* free-standing (010) slab of polar orthorhombic (Pca21) Hf0.5Zr0.5O2 with 6 cation layers, polar axis c, Hf and Zr in alternate planes, 2×1 cell, bare, doped with 1 Sr for Hf and 1 O vacancy per 53 Å² cell, dopants in the outermost cation layer: r2SCAN+rVV10 (remark: not checked against measurements) average bond-vector distortion on doping, cation layer 1 counted from the dopant side 0.75 Å, average bond-vector distortion on doping, cation layer 2 counted from the dopant side 0.19 Å, average bond-vector distortion on doping, cation layer 3 counted from the dopant side 0.06 Å, average bond-vector distortion on doping, cation layer 4 counted from the dopant side 0.03 Å, average bond-vector distortion on doping, cation layer 5 counted from the dopant side 0.01 Å, average bond-vector distortion on doping, cation layer 6 counted from the dopant side 0.01 Å